oxidative addition of SiH2Cl2 to Ir(acac)(cod) in the gas phase, giving Ir(SiH2Cl)(acac)(cod)Cl, acac: acetylacetonate, cod: 1,5-cyclooctadiene; transition-state theory with Eckart tunneling on ωB97M-V//ωB97X-D3(BJ) (remark: this method missed its lab check on rates; may be far slower at low pressure); log10 P_rxn (per collision, T = 100 °C, high-pressure limit) -11.9; log10 P_rxn (per collision, T = 200 °C, high-pressure limit) -10.8; log10 P_rxn (per collision, T = 300 °C, high-pressure limit) -10.1; log10 P_rxn (per collision, T = 400 °C, high-pressure limit) -9.5
A-La2O3, Ni_La, charge -2, spin 1/2, about C1 symmetry, nucleus: Ni with 3 O at 1.94 to 2.10 Å and 2 La at 3.00 to 3.02 Å, part of the defect and with the most spin; HSE06; local spin population from Voronoi analysis 0.967 electrons; Ns↑ − Ns↓ in the atom's PAW sphere 0.008 electrons; local p-channel spin population (PAW-sphere projection) 0.007 electrons; d contribution to the site's PAW-sphere spin magnetisation 0.944 electrons
4H-CSi, Mg_Si–F_i complex, 4H polytype, charge 0, Cs symmetry, local vibrational mode: the 5th highest of 6, mostly of atoms other than the defect's F and Mg, in a phonon gap; r2SCAN (remark: its lab check passed, but had no case like this); harmonic wavenumber shift on replacing ¹²C with ¹³C at a neighboring site 2.29 Å from the defect Mg atom -18.6 1/cm
gaseous C6H5I, name: iodobenzene; binary-encounter-Bethe (BEB) theory on Hartree-Fock orbitals with an ωB97M-V threshold (remark: this method missed its lab check); peak electron-impact total ionization cross section (TICS) 17.2 Å²
amorphous multicomponent oxide with In, Ga and Zn cations in a mole ratio of 2:3:1, O atom (bonded to 2 In and 2 Zn; 3.25 Å from the defect) at an O vacancy (charge 0; the missing O was bonded to 2 Ga and 1 Zn; nearest metals Ga at 1.6 Å, Ga at 1.7 Å, Zn at 2.7 Å, Ga at 3.4 Å and Zn at 3.5 Å); r2SCAN (remark: not checked against measurements; a learned potential made the glass; with the core hole its sign may differ); O 1s binding energy shift without final-state effects, relative to the O average in the defect-free film -0.23 eV; initial-state contribution to the O 1s binding energy shift, referenced to the same atom with no defect present 0.05 eV
wurtzite GaN with Gd on 33.3% of the cation sites, (0001) film at +2% biaxial strain, one quasi-random Ga32Gd16N48 cell, lowest unconstrained path found for polarization reversal in 48 formula units; PBEsol (remark: not checked against measurements); ferroelectric switching barrier 47.1 meV per formula unit
a-HfO2 with OH at 6.7 per nm², then bromine-substituted (Br for OH, 1.7 per nm²), recoil ejection of HfBr from the surface, kick along the outward normal to the group HfBr as a whole, which has 5 Hf-O bonds to the surface and whose Hf lies 2.58 Å below the highest atom, 1.19 nm² cell at 0 K; r2SCAN molecular dynamics (remark: not checked against measurements; may be off, as the trajectory didn't conserve energy well; a learned potential made the glass; the threshold for a recoil of one of its atoms alone could be quite different); recoil ejection threshold for Hf leaving as HfBrO(OH)2 16.2 eV
a-InGaO (In:Ga = 1:2), Ga atom (bonded to 4 O; 3.52 Å from the defect) at an O vacancy (charge 0; the missing O was bonded to 2 In and 1 Ga; nearest metals In at 1.6 Å, Ga at 1.8 Å, In at 2.7 Å, Ga at 3.0 Å and Ga at 3.3 Å); r2SCAN (remark: such values missed their lab check; a learned potential made the glass); gallium-71 quadrupolar coupling C_Q 15.5 MHz; EFG tensor asymmetry 0.49
reaction Ni(iPr-amd)2(g) + AlH3(N(CH3)3)(g) → NiAl(s) + 2 CH3CH(CH3)NC(CH3)NC(CH3)CH3(g) + N(CH3)3(g) + 5/2 H2(g), iPr-amd: N,N'-diisopropylacetamidinate; r2SCAN+rVV10//rev-vdW-DF2 (remark: this method missed its lab check, putting depositions too far uphill); ΔE_elec of reaction -0.25 eV; thermodynamic driving force as ΔG of reaction at 200 °C, each gas at 1 bar -3.17 eV; thermodynamic driving force as ΔG of reaction at 300 °C, each gas at 1 bar -3.69 eV; thermodynamic driving force as ΔG of reaction at 400 °C, each gas at 1 bar -4.22 eV
AsGa (space group F-43m, cubic), ordered Si-for-As substitution (1 per 8 As sites), neutral Ga8As7Si cell of symmetry F-43m, in shear on (111) along [11-2], other stresses relaxed; r2SCAN; bond distance r_Ga–As (bond with the largest elongation, shear strain 38.5%) 2.591 Å; bond distance r_Ga–As (bond with the largest elongation, shear strain 42%) 2.613 Å
a-InZnO (In:Zn = 1:1), Zn atom (bonded to 4 O; 2.67 Å from the defect) at interstitial H (charge -1; as H on metal; nearest metals Zn at 1.6 Å, In at 2.0 Å, Zn at 2.4 Å, Zn at 2.7 Å and Zn at 3.1 Å); r2SCAN (remark: not checked against measurements; a learned potential made the glass; usually not the lowest form at this charge; includes a lasting rearrangement of the glass; without the cell's charged background, about 0.2 eV higher per unit of positive charge; with the core hole its sign may differ); Zn 1s binding energy shift without final-state effects, relative to the Zn average in the defect-free film -0.01 eV; initial-state contribution to the Zn 1s binding energy shift, referenced to the same atom with no defect present -0.01 eV
Ge(111) terminated with one H per outermost Ge atom, etch step (*Ge)GeCl3 + Cl(g) → *Ge• + GeCl4(g) (Cl• breaking the last Ge-Ge back bond; once the site has reacted with 2 HCl), 1.25 nm² cell; RPBE//r2SCAN+rVV10 (remark: not checked against measurements; its electronic state is in doubt; without the halogen atom's spin-orbit coupling); net reaction energy including product desorption, relative to the separated reactants -2.91 eV; reaction energy before product desorption, relative to the separated reactants -2.63 eV
gas-phase formation of W(OOH)Br4 and HBr from WBr5 and H2O2 by protonolysis; ωB97X-D3(BJ); R_W–Br (reacting bond in reactant 1) 2.39 Å; MBO(W–Br) for the reacting bond in the first reactant 1.20; Hirshfeld charge q_W in reactant 1 0.39 e; d(H–O) of the reacting bond in the second reactant 0.97 Å; Mayer's bond order for the reacting hydrogen-oxygen bond in the second-listed reactant 0.98
YAG (Al5O12Y3), Er_Al, on the 16a site with 6 O neighbours at a mean 1.92 Å; r2SCAN with HSE06 band edges; single stable charge state of the dopant 0.00 e
ordered inverse spinel O4SnZn2 (space group P4122, tetragonal), As_i; r2SCAN with HSE06 band edges (remark: a lower state may be missing; the guest may have taken a host atom's site; an unsure finite-size correction; the host's gap may be too narrow); E(+5/+3) - E_VBM 1.59 eV; E_CBM - E(+5/+3) 1.68 eV
surface reaction SiHCl3* → SiHCl2* + Cl* over IrSi(011), Si-terminated, axes b < a < c, with a preadsorbed Ir density of 19.1 per nm², 1.57 nm² cell; optB88-vdW//rev-vdW-DF2 (remark: the same calculation in rev-vdW-DF2 missed its lab check on clean surfaces' barriers; an adsorbed state may be short-lived; the surface itself rearranges; the saddle is mainly another motion than the bond's breaking); transition-state energy relative to the separately adsorbed products 1.89 eV
Al2O3 (amorphous) between the (111) faces of two platinum electrodes, O atom (bonded to 3 Al at 1.84 to 2.27 Å and 1 Pt at 2.12 Å; 2.5 Å into the amorphous Al2O3 from the electrode's outer plane) in a stack; r2SCAN (remark: one small model of the interface); ground-state Bader charge of O -1.44 e; increase in electron population on the core-hole atom from states within about 1 eV of the Fermi energy -0.02
ordered Hf0.5Zr0.5O2 (space group Pc, monoclinic), Ga_Hf–H_i complex, polar orthorhombic phase, Hf and Zr in alternate (001) planes, charge -1, spin 1/2, about C1 symmetry, nucleus: Hf with 7 O at 2.05 to 2.25 Å, 3.39 Å from the atom with the most spin; PBEsol on HSE06 geometries (remark: this charge is never the stable one); local spin population from Voronoi analysis 0.004 electrons
amorphous multicomponent oxide with In, Ga and Zn cations in a mole ratio of 1:1:4, O atom (bonded to 1 Ga and 2 Zn at 1.85 to 1.91 Å), defect-free, quenched sample 6; r2SCAN (remark: such values missed their lab check; a learned potential made the glass); ¹⁷O quadrupole coupling constant (C_Q) 4.77 MHz; EFG tensor asymmetry 0.62
H interstitial in amorphous In-Sc-O (In:Sc = 5:1), mean over sites; HISS + transition-state theory with r2SCAN prefactors (remark: a learned potential made the glass; not checked against measurements); log10 proton hopping rate [s⁻¹], lowest-Ea jump to a neighboring O, charge +1, 100 °C 4.4; log10 proton hopping rate [s⁻¹], lowest-Ea jump to a neighboring O, charge +1, 250 °C 6.8; log10 proton hopping rate [s⁻¹], lowest-Ea jump to a neighboring O, charge +1, 400 °C 8.2
hydrogen-passivated Si(100)-2×1 surface with a single H on every dimer atom, O atom (in C5HCuF6O2; bonded to C and Cu; one of 2 alike) of the adsorbed product of the step Si-H* + Cu(hfac)2 → Si-Cu(hfac)* + Hhfac, coverage 0.85 per nm²; r2SCAN on r2SCAN+rVV10 geometries (remark: the product may have lower forms); ground-state Bader charge of O -1.17 e; range of initial-state O 1s core-level shifts among like atoms (max − min) 0.10 eV
TaCl5 on CH3CH(CH2)CH3-covered, Al-terminated Al3Ta(110) (CH3CH(CH2)CH3 coverage 3.6 nm⁻²), 1.4 nm² cell; RPBE//rev-vdW-DF2 (remark: the same calculation in rev-vdW-DF2 missed its lab check on clean surfaces; the layer rearranges into a higher form than its reference, and a lower one may exist); Ead (negative = bound) 2.70 eV; change in adsorbate binding energy from the clean surface (positive = weakened, negative = strengthened) 3.62 eV
the second intermediate in the aqueous cleavage of the Zr-O bond of Zr(OH)3-OZr(OH)3 (a cluster model of ZrO2) by H3PO4, 3 further explicit waters, etchant at 1 mol/L, a path on which the metal first binds the new group; at this point: with the bond whole and a new group other than water on the metal; B3LYP-D4/C-PCM; Zr–O distance to the leaving group 2.190 Å
a-InZnO (In:Zn = 2:1), O atom (bonded to 3 In; to 4 In without the defect; 2.35 Å from the defect) at an O vacancy holding two H (charge 0; as two H on metals; the missing O was bonded to 4 In; nearest metals In at 2.1 Å, In at 2.3 Å, In at 2.4 Å, In at 2.8 Å and Zn at 3.7 Å); r2SCAN (remark: not checked against measurements; a learned potential made the glass; with the core hole its sign may differ); O 1s binding energy shift without final-state effects, relative to the O average in the defect-free film -0.30 eV; initial-state contribution to the O 1s binding energy shift, referenced to the same atom with no defect present 0.18 eV
bare, unpassivated amorphous Al2O3, C atom (in C4H12NSi; bonded to 3 H and Si; one of 2 alike) of reacted SiMe3(NMe2) (split into C4H12NSi (on Al and O) and CH3 (on Al)), coverage 0.90 per nm²; PBEsol ΔSCF on r2SCAN+rVV10 geometries (remark: its lab check passed, but had no case like this; one small patch, and a learned potential made the glass; other products may be lower); C 1s core ionization energy (relative to the vacuum level of the surface with no adsorbate, calibrated using one experimental peak) 290.24 eV
surface reaction CH3CH* → CH3C* + H* over θ-CuAl2(101) (Al/Cu termination); RPBE//rev-vdW-DF2; activation energy (Ea) relative to the adsorbed reactant state 1.22 eV
the reaction CH3OH* → CH2OH* + H* on Rh(211) precovered with 1.7 (Cp) per nm², 1.78 nm² cell; optB88-vdW//rev-vdW-DF2 (remark: the same calculation in rev-vdW-DF2 missed its lab check on clean surfaces' barriers; the search may have missed a lower arrangement of the layer; the clean surface's cell may differ in width); transition-state energy relative to that on the clean surface, both referenced to the gas phase 0.15 eV
short-circuited HfN(111)/Ga0.67Sc0.33N(0001)/HfN(111) capacitor with a wurtzite film and N-terminated electrodes, 8 cation planes thick, ordered alloy with zigzag chains of the rarer cation, rock-salt HfN strained to fit the film, abrupt single-domain model; r2SCAN+rVV10 (remark: this method missed its lab check; an electrode reconstructed; includes any change in the interface's bonding); Φn(P away from electrode) − Φn(P toward electrode) 1.58 eV; effective screening length λ_eff 0.068 Å
Q³ α-cristobalite SiO2(101) surface (4.9 SiOH nm⁻²), band of the rock of CH3 bonded to N (mixed with the antisymmetric deformation of CH3 bonded to N; the highest in wavenumber of 3 such; 2 modes per cell) at the reacting site after the step O-SiMe3* + ZrCp(NMe2)3 → O-Zr(C5H5)(NMe2)2* + SiMe3(NMe2) (earlier: SiMe3(NMe2) binds at O-H and loses NMe2 as HNMe2), 1.6 nm² cell; r2SCAN+rVV10 (remark: such values missed their lab check in r2SCAN+rVV10; the product may have lower forms); mean harmonic wavenumber weighted by IR intensity 1263 1/cm
HfO2/SiO2 on (001) Si0.75Ge0.25 coherently strained to silicon, Si atom (bonded to 2 Si at 2.33 to 2.35 Å and 1 Ge at 2.38 Å; 2.6 Å from the defect's centre; 4.5 Å into the Si0.75Ge0.25 from the Si0.75Ge0.25/SiO2 interface at the channel's upper face) at a Si vacancy with added 3 H (charge 0; spin moment 1 μB; 2.9 Å into the Si0.75Ge0.25 from the Si0.75Ge0.25/SiO2 interface at the channel's upper face) in a stack; HSE06 (remark: one small model of the interface; the alloy is an ordered stand-in); IAO-derived net atomic charge q(Si) in the ground state -0.02 e
polar orthorhombic (Pca21) Hf0.5Zr0.5O2 with Al on 6.25% of the cation sites, Ti on 3.12% of the cation sites and compensating vacancies on 1.56% of the O sites, stress-free, one quasi-random Zr15Hf14Al2TiO63 cell, single domain, axis 1 the long one and 3 along the polarization as counted from fluorite; PBEsol (remark: not checked against measurements); piezoelectric stress constant e33 -1.38 C/m²; piezoelectric stress constant e31 -1.66 C/m²; piezoelectric stress constant e32 -1.59 C/m²; piezoelectric stress constant e15 -0.26 C/m²; piezoelectric stress constant e24 0.97 C/m²
Ca-Nb co-doped wurtzite GaN with 8.33% Ca and 4.17% Nb on the cation sites, stress-free, one quasi-random Ga42Ca4Nb2N48 cell; r2SCAN+rVV10 (remark: not checked against measurements); open-circuit longitudinal sound velocity along the c axis 7.47 km s⁻¹